Calculated properties

amorphous SiO2 with 4.1 OH/nm², band of the symmetric C-H stretch of CH3 bonded to O (3 modes per cell) at the reacting site before the step O-H* + O-Hf(OMe)3* → (O)2Hf(OMe)2* + MeOH (earlier: Hf(OMe)4 monomer binds at O-H and loses OMe as MeOH), 1.5 nm² per periodic cell by r2SCAN+rVV10 (remark: such values missed their lab check in r2SCAN+rVV10; one small patch, and a learned potential made the glass) → lowest harmonic normal-mode frequency within the band 2978 cm⁻¹, ν̃_harm of the band's highest-wavenumber component 2985 cm⁻¹
monoclinic HfO2 in P21/c, Sr on Hf's site next to interstitial Cu, charge +2, spin 1/2, about C1 symmetry, nucleus: Hf with 7 O at 2.02 to 2.29 Å, 3.93 Å from the atom with the most spin by HSE06 hybrid DFT (remark: the isotropic part lacks core polarization) → isotropic component of the ¹⁷⁷Hf hyperfine tensor 6.78 MHz, ¹⁷⁷Hf dipolar HFC A_dip (A∥ = A_iso + 2A_dip) 3.05 MHz